At the rev-vdW-DF2 level, PtOCp adsorbed on Pt(111) (remark: an adsorbate's ring lies on the surface, and has nearly left its metal) shows a shortest Pt(adsorbate)–Pt(surface) bond length of 2.56 Å, a shortest C–Pt bond length between adsorbate and surface of 2.10 Å, a shortest O–Pt bond length between adsorbate and surface of 2.00 Å, a r_max(C–C), adsorbate-internal bonds of 1.50 Å, an intra-adsorbate Pt–C bond length of 2.08 Å and an intra-adsorbate Pt–O bond length of 1.93 Å.